Simulation summary

We ran HSE06-D3//r²SCAN+rVV10 on benzene adsorbed on amorphous SiO2 with 2.1 OSiMe3 and 2.1 OH per nm² (coverage 0.69 per nm², intact) (remark: not checked against measurements; one small patch, and a learned potential made the glass; the surface is metastable, as it has a lower form) and found that its adsorption energy, defined as E(adsorbate/surface) − E(surface) − E(free adsorbate) is -0.53 eV.